HoRh (Pm-3m), (100) surface, ending in half a plane of Rh over Ho by r²SCAN -> vertical relaxation of surface rhodium (negative towards the centre of the slab) -0.48 angstrom